[hybrid DFT (HSE06)] diamond cubic silicon, substitutional copper dopant (Cu_Si), charge +1, spin 1, about C3v symmetry, nucleus: Si with 3 Si at 2.34 to 2.38 Å and 1 Cu at 2.35 Å, 2.35 Å from the atom with the most spin, mean of 3 alike (remark: the ground state is unsure; the isotropic part lacks core polarization): ²⁹Si Fermi contact term = -51.8 MHz, axial spin-dipolar term b of the ²⁹Si A-tensor (A∥ = a_iso + 2b) = -16.4 MHz